Computed values

formula	symmetry	system	method	remark	result
monoclinic hafnium(IV) oxide	-	indium atom occupying a hafnium lattice site adjacent to an indium atom occupying a hafnium lattice site, defect charge of 0	r2SCAN	such values missed their lab check	defect-induced change in the 1s binding energy of one oxygen atom 5.4 Å from the center of the defect (initial-state model, relative to the perfect crystal) 0.17 eV; defect-induced change in the 1s binding energy of one oxygen atom 5.7 Å from the center of the defect (initial-state model, relative to the perfect crystal) 0.20 eV
hexagonal lanthanum sesquioxide	P3̄m1	aluminum atom occupying a lanthanum lattice site adjacent to interstitial hydrogen, defect charge of +1	r2SCAN	such values missed their lab check	O 1s binding-energy shift from the defect-free crystal in the initial-state approximation (average of 2 atoms 3.7 Å from the defect center) 0.10 eV
monoclinic zirconium(IV) oxide	-	niobium atom occupying a zirconium lattice site adjacent to an yttrium atom occupying a zirconium lattice site, defect charge of 0	r2SCAN	such values missed their lab check	defect-induced change in the 1s binding energy of one oxygen atom 4.2 Å from the center of the defect (initial-state model, relative to the perfect crystal) -0.13 eV